Calculated properties

Calculations on an O atom (bonded to 2 In and 2 Ga; 2.38 Å from the defect) at an O vacancy holding one H (charge -1; as H on metal; the missing O was bonded to 1 In, 1 Ga and 1 Zn; nearest metals Zn at 1.5 Å, Ga at 1.8 Å, In at 2.0 Å, Ga at 2.7 Å and Zn at 3.5 Å) in amorphous phase of In-Ga-Zn-O with 2:1:1 cation stoichiometry with LAK on r2SCAN geometries (remark: such values missed their lab check; a learned potential made the glass; the structure isn't a minimum in HSE06; it may ionize in a larger cell; metals trap two of the electrons, and in HSE06 such forms are almost never as stable as charge +1) yield a ¹⁷O quadrupolar coupling constant C_Q of 1.30 MHz. With r2SCAN on r2SCAN+rVV10 geometries, we obtain for a surface Ti atom (bonded to 7 Si, and to O of the adsorbate; 0.1 Å below the adsorbate-free surface's top heavy atom) beside reacted W(CO)6 (split into C6O5W (on Si and Ti) and O (on Si and Ti)) on bare C54-TiSi2(001) (coverage 0.64 per nm²) (remark: the thin slab distorts; the surface is metastable, as it has a lower form; other products may be lower) a Bader atomic charge q(Ti) in the electronic ground state of 1.29 e and a Bader charge of Ti with the core hole (hole charge included) of 0.89 e. Calculations on Re on Si's site in ZrSiO4 (space group I41/amd) (with the pure elements as reservoirs) with r2SCAN with HSE06 band edges (remark: not checked against measurements) yield a formation energy ΔE_f with the Fermi level at the center of the bandgap of 7.20 eV and a most stable charge state with the Fermi level at midgap of 1 e. Calculations on an O atom (in C2H3Cl2HfO2; bonded to C and Hf; one of 2 alike) of the adsorbed product of the step O-HfCl3* + AcOH → O-HfCl2(OAc)* + HCl (earlier: HfCl4 binds at O-H and loses Cl as HCl) on α-cristobalite SiO2(101) with 4.9 single silanols per nm² (coverage 0.61 per nm²) with HSE06 ΔSCF on r2SCAN+rVV10 geometries (remark: not checked against measurements; the product may have lower forms) yield an O 1s BE shift (reference: O attached to C in AcOH vapor) of 0.03 eV. With r2SCAN+rVV10, we obtain for Fe_2 on fully CH3-terminated Si(111) (one CH3 on each top Si atom) (unreacted on the surface) (remark: this method missed its lab check; an atom lies within the surface; the lowest form lies wholly beneath the top layer; the flat form isn't level) a total energy difference, heaped or upright configuration minus flat-lying configuration of 1.32 eV. With BEEF-vdW on rev-vdW-DF2 geometries, we obtain for an ordered monolayer of the carboxylic acid C7HF5O2 (R-COOH → RCOO* + ½ H2, R = pentafluorophenyl) on adsorbate-free RuAl(110) (remark: this kind of calculation missed its lab check; r2SCAN+rVV10's magnetism here may be an artefact) a surface coverage that minimizes the energy per molecule (out of 2.66, 3.19 and 3.99) of 3.99 molecules/nm². Calculations on an In atom (bonded to 7 O at 2.10 to 2.43 Å) in amorphous In-Ga oxide (In:Ga = 2:1) (defect-free, quenched sample 4) with LAK on r2SCAN geometries (remark: such values missed their lab check, which had only other elements; a learned potential made the glass; the sign means little, as η is near 1) yield a QCC C_Q for In-115 of -222 MHz. With rev-vdW-DF2, we obtain for a substitutional iridium impurity on a host site 3.9 Å below the stepped (10-15) face of ruthenium (remark: this method missed its lab check on pure metals) an Ir-for-Ru substitution energy vs. solid iridium and ruthenium of -0.21 eV. With HSE06, we obtain for oxygen-vacancy–sulfur complex near the interface of an amorphous HfO2 film on amorphous In2O3 (depth in a-HfO2 = 0.0 Å, relative to interface 1) (remark: one site in one model; one charge is only metastable; the defect moves or rebonds away from this site; includes a wider rearrangement of the stack; an unsure charge correction; its depth differs with its charge; this method missed its lab check) an ε(+4/+3) − E_VBM, a-In2O3 of 3.19 eV. With r2SCAN, we obtain for an O atom (neighbours Ga at 1.87 Å (which has 4 O), Ga at 1.93 Å (3 O), Zn at 2.09 Å (5 O), Zn at 2.16 Å (4 O); 2.83 Å from the defect) at an O vacancy (charge +1; the missing O was bonded to 2 Ga and 1 Zn; nearest metals Ga at 1.9 Å, Zn at 2.2 Å, Ga at 2.7 Å, Ga at 3.1 Å and Ga at 3.3 Å) in amorphous Ga-Zn oxide (Ga:Zn = 2:1) (remark: a learned potential made the glass; this form is never the stable one in HSE06) an integrated s spin density within the atom's PAW sphere of 0.007 electrons and a p-orbital spin population in the atom's PAW sphere of 0.047 electrons. Calculations on Ca solute atom at the [1-10]-axis Σ3 symmetric tilt CSL boundary on the (112) plane of bcc Mo (most stable site, solute coverage of 1 atom per 0.73 nm²) with r2SCAN yield a r_min(Ca–Mo) measured from the solute of 2.74 Å, a Bader charge of the Ca solute of 1.07 e and a calcium solute atomic volume from Voronoi analysis of 17.4 Å^3. With HSE06, we obtain for the F-Sc pair (F_{O}–Sc_{Hf}) in hafnium oxide (HfO2) (space group Pca2_1, No. 29) (charge -1, spin 1/2, on the O site with 3 Hf at a mean 2.10 Å, about C1 symmetry, nucleus: O with 4 Hf at 2.11 to 2.25 Å, 2.25 Å from the atom with the most spin) (remark: this charge is never the stable one; the electron may be partly the host's own) a principal component of A(¹⁷O) with the smallest absolute value of -7.44 MHz, a principal component of A(¹⁷O) with the second-largest magnitude of -7.84 MHz, a principal component of A(¹⁷O) with the largest absolute value of -28.2 MHz and an A_iso^core(¹⁷O) of 4.58 MHz. Calculations on CCHCHC(C)C on O-precovered Ir(211) (3.7 O/nm²) (in-plane cell area 1.09 nm²) with r2SCAN+rVV10//rev-vdW-DF2 (remark: the same calculation in rev-vdW-DF2 missed its lab check on clean surfaces) yield an E_f (vs. CH4(g), H2(g)) of 8.72 eV and a ΔE_ads relative to the clean surface (positive = weaker adsorption) of 1.63 eV. Calculations on interstitial H (charge +1) in amorphous In-Zn-O with In:Zn = 5:1 with r2SCAN (remark: not checked against measurements; a learned potential made the glass; with the core hole its sign may differ; some sites include a lasting rearrangement of the glass) yield a 1σ spread over 28 sites of the initial-state O 1s core-level shift, site-averaged over non-hydroxyl O atoms within 4 Å of the defect, relative to those atoms without the defect of 0.07 eV. Calculations on the ligand transfer F* + AlH(CH3)2 → H* + AlF(CH3)2, which hands H to a top Al atom (originally bonded to 6 F) on six-coordinate site of α-AlF3(01-12) (surface area of 1.92 nm² per cell) with RPBE//r2SCAN+rVV10 (remark: not checked against measurements) yield a pre-reaction adsorption energy, negative for a bound state of -1.51 eV, a net reaction energy including product desorption, relative to the separated reactants of -0.11 eV, a reaction energy before product desorption, relative to the separated reactants of -1.75 eV and a product desorption energy of 1.64 eV. With PBEsol on HSE06 geometries, we obtain for Sc on Ti's site in anatase TiO2 (space group I41/amd) (charge 0, spin 1/2, about C2v symmetry, nucleus: Ti with 6 O at 1.83 to 2.09 Å, 2.09 Å from the atom with the most spin, mean of 2 alike) (remark: a lower, rearranged state exists) a ⁴⁷Ti isotropic hyperfine coupling constant of 2.42 MHz, a ⁴⁷Ti anisotropic hyperfine coupling b (A∥ = a + 2b) of -0.11 MHz, a nuclear quadrupole coupling constant C_Q of ⁴⁷Ti of 19.4 MHz and a spin-up minus spin-down electron count in the atom's Voronoi cell of -0.020 electrons. Calculations on the Ge-vacancy pair (Ge_{La}–V_{O}) in hexagonal La2O3 (space group P-3m1, No. 164) (charge +3, on the O site with 6 La at 2.73 Å and the O site with 4 La at 2.37 to 2.45 Å, atom: O with 1 Ge at 1.78 Å and 3 La at 2.52 to 2.90 Å, 1.8 Å from the defect) with r2SCAN ΔSCF (remark: such values missed their lab check) yield an oxygen 1s core-electron binding energy minus its value at the same site in the defect-free lattice of 1.48 eV, an O 1s BE shift referenced to the mean over O sites in the pristine host of 1.61 eV, an O 1s BE shift due to initial-state effects, relative to the same lattice site in the pristine bulk of 1.26 eV and a final-state relaxation contribution to the O 1s BE shift from the perfect-lattice value at the same site of 0.22 eV. With r2SCAN-D4/SMD//B3LYP-D4 with no outer waters, we obtain for the aqueous conversion of [Bi(C10H12N2O8)(H2O)2]⁻ (dodecahedral, singlet, ligand bound by 2 amine N and 4 carboxyl O) to [Bi(C10H12N2O8)(H2O)]⁻ (capped trigonal prismatic, singlet, ligand bound by 2 amine N and 4 carboxyl O) (balanced by liquid water; ligand, in any protonation state: ethylenediaminetetraacetate) (remark: not checked against measurements) a standard Gibbs free energy change at 25 °C of -6.2 kJ mol⁻¹. With rev-vdW-DF2, we obtain for the band of the rock of CH3 bonded to Si (mixed with the bend of OH bonded to two Al; the highest in wavenumber of 3 such; 3 modes per cell) at the reacting site before the step O-SiMe3* + AlMe3 → O-AlMe2* + SiMe4 (earlier: SiMe3(NMe2) binds at O-H and loses NMe2 as HNMe2) on hydroxylated α-Al2O3(0001) slab bearing 15.3 bridging OH per square nanometer of surface (in-plane cell area of 1.4 nm²) (remark: not checked against measurements) an out-of-plane IR intensity per cell of 30 km/mol. With r2SCAN, we obtain for a single interstitial Si atom in a-Ni60Nb40 (starting positions at the largest voids, after relaxation, mean over sites) (remark: a learned potential made the glass) a Bader partial charge of silicon at rest, not at the saddle point of -0.18 e, a Bader volume of Si at its equilibrium site of 13.2 Å^3, an on-site magnetic moment of silicon in its relaxed configuration of 0 μB and a distance from Si to its nearest neighbor at rest of 2.25 Å. With ωB97M-V/SMD//B3LYP-D4, we obtain for the aqueous oxidation of the Si-H bond of Si(SiH3)2(OH)-H (a cluster model of silicon) by ClO⁻ (3 further explicit waters, etchant at 1 mol/L, multistep oxidation) (remark: this method missed its lab check) a ΔE_el(separated reactants → reactant complex) of -45.2 kJ mol⁻¹, an E_el(TS1, Si-O formation) − E_el(separated reactants) of -41.6 kJ mol⁻¹, a ΔE_el(separated reactants → intermediate adduct) of -49.4 kJ mol⁻¹, an electronic energy of the second transition state relative to the separated reactants (H-O forms, Si-H breaks and O-Cl breaks) of 4.0 kJ/mol and an electronic energy change from the isolated reactants to the product complex of -480.9 kJ mol⁻¹. Calculations on Sb on P's site at the P core of the 30° Shockley partial in InP (space group F-43m) (Burgers vector 1/6⟨112⟩, line along ⟨110⟩, glide plane (111), core structure: glide set, with its core atoms paired along the line, one defect per 16.7 Å of line) with HSE06 on r2SCAN geometries (remark: the same calculation in r2SCAN missed its lab check in Si) yield a defect–dislocation interaction energy at defect charge q = 0, with attraction counted as positive of 0.27 eV. With transition-state theory on HSE06-D3(BJ)//r2SCAN+rVV10, we obtain for the etch step (*O)Si(OH)3 + H2O(g) → *OH + Si(OH)4(g) (H2O breaking the last Si-O back bond; once the site has reacted with 2 H2O) on amorphous Si2N2O with 1.7 NH2, 3.4 OH and 3.4 NH per nm² (at the Si that starts bonded to O at 1.62, O at 1.63, O at 1.63 and O at 1.68 Å, whose 1.68 Å bond breaks, 1.18 nm² cell) (remark: r2SCAN+rVV10 missed its lab check on barriers; a higher saddle may lie on the way; its edge-sharing tetrahedra may be unusually reactive; one patch of a glass that a learned potential made; one site of one small amorphous model; the surface is metastable, as it has a lower form) a log10 of the reaction rate per free site in s⁻¹ from the gas phase at 1 Torr and 25 °C of -11.2, a log10 of the reaction rate per free site in s⁻¹ from the gas phase at 1 Torr and 250 °C of -5.5, a log10 of the reaction rate per free site in s⁻¹ from the gas phase at 1 Torr and 600 °C of -2.4, a log10 of the rate constant in s⁻¹ for reaction from the adsorbed state at 25 °C of -9.9, a log10 of the rate constant in s⁻¹ for reaction from the adsorbed state at 250 °C of -0.3 and a log10 of the rate constant in s⁻¹ for reaction from the adsorbed state at 600 °C of 4.8. With r2SCAN ΔSCF, we obtain for a Zn atom (neighbours O at 1.99, 2.05, 2.06 and 2.07 Å; H at 1.82 Å; nearest metal Zn at 2.89 Å; 1.82 Å from the defect) at interstitial H (charge -1; as H on metal; nearest metals Zn at 1.8 Å, In at 2.0 Å, Zn at 2.8 Å, Zn at 3.0 Å and In at 3.0 Å) in amorphous In-Zn-O with In:Zn = 1:2 (remark: not checked against measurements; a learned potential made the glass; usually not the lowest form at this charge; without the cell's charged background, about 0.2 eV higher per unit of positive charge) a ΔE_B(Zn 2p) with respect to the pristine-film Zn average of -0.28 eV. Calculations on the recoil ejection of Mg from the surface of initially bare MgO(100), with O replaced by 2 F at 5.7 per nm² (outward normal recoil of Mg (3 Mg-O, 2 Mg-F surface bonds, depth 2.27 Å below the top atom), cell area 1.41 nm², 0 K) with r2SCAN molecular dynamics (remark: not checked against measurements; from the kinematics of one elastic head-on hit from behind, so not a sputtering threshold) yield an E_min for He ions to deliver the threshold recoil of 27.9 eV, an E_min for Ne ions to deliver the threshold recoil of 13.7 eV, an E_min for Ar ions to deliver the threshold recoil of 14.4 eV, an E_min for Kr ions to deliver the threshold recoil of 19.4 eV, an E_min for Xe ions to deliver the threshold recoil of 25.7 eV and a threshold electron energy for knock-on ejection of 133 keV. With rev-vdW-DF2, we obtain for O diffusion toward the bulk at the Ti(0001) surface (1.9 O/nm², most stable site at depth ≤ 2.15 Å → most stable site at 2.15–4.3 Å depth) (remark: this method missed its lab check; magnetic, but relaxed without spin; a lower route may have been missed) an overall barrier height excluding zero-point energy of 1.47 eV, a ZPE-corrected barrier minus uncorrected barrier of -0.03 eV and a pre-exp. factor (300 °C) of 8.9e+12 s⁻¹. Calculations on an extra Ni atom in amorphous Zr2Al2O7 (charge +3, Fermi level at mid-gap, mean over cells' lowest sites) with DD-PBE0 on r2SCAN geometries (remark: not checked against measurements; a learned potential made the glass) yield a solution energy relative to a free Ni atom of -1.75 eV. With r2SCAN+rVV10, we obtain for a gain peak (mostly the symmetric C-H stretch of CH3 bonded to Si) in the infrared difference spectrum (after less before, reacting groups only, field normal to the surface, 20 cm-1 line width) of the step O-H* + SiMe3(NMe2) → O-SiMe3* + HNMe2 on AlN(10-10) slab with a single H adsorbed on every top-layer N and a single OH on every top-layer Al (in-plane cell area of 0.9 nm²) (remark: the product may have lower forms) a harmonic vibrational wavenumber ν̃ of 3006 1/cm. Calculations on the etch step F2(g) → 2 F (near the surface, with no covalent bond to it), with none of the surface's bonds parted, where those two aren't free atoms, but lie 1.9 Å apart as the molecule's anion (the first reaction of F2 near the C-C dimer bond of (*C)2(*CH)CH) on 2×1 dimer-reconstructed diamond(100) surface, one H per dimer atom (surface area of 1.01 nm² per cell) with r2SCAN+rVV10 (remark: not checked against measurements; the gas has taken charge in one state, which semilocal DFT tends to put too low) yield an energy change from the separated reactants to the product of -0.42 eV. With HSE06, we obtain for the B-Si pair (B_{Si}–Si_{N}) in β-N4Si3 (space group P6_3/m, No. 176) (charge +1, spin 1/2, on the N site with 3 Si at a mean 1.73 Å, about C1 symmetry, nucleus: Si with 4 N at 1.72 to 1.75 Å, 4.04 Å from the atom with the most spin) (remark: the isotropic part lacks core polarization) a weakest principal silicon-29 hyperfine coupling of -17.7 MHz, a ²⁹Si hyperfine parameter A_2 (principal values ordered by magnitude) of -17.9 MHz and a largest-magnitude principal component of A(²⁹Si) of -24.0 MHz. Calculations on the gas-phase ion-pair formation e⁻ + Ta(NtBu)(OH) → Ta(NtBu)⁺ + OH⁻ + e⁻ with CCSD(T)//ωB97X-D3(BJ) (remark: not checked against measurements; a ground state's spin is unsure) yield a thermochemical threshold at 0 K of 10.31 eV. With r2SCAN + one-dimensional multiphonon theory with HSE06 coupling, we obtain for As replacing Ga (As_{Ga}) in zinc blende GaP (space group F-43m, No. 216) (μ_tot(q = +1) = 1 μB, μ_tot(q = 0) = 0 μB) (remark: other routes probably dominate; such values missed their lab check badly, and real capture can be far faster) a direct nonradiative multiphonon hole capture cross section at T = 300 K, initial charge state 0 of 1.4e-24 cm².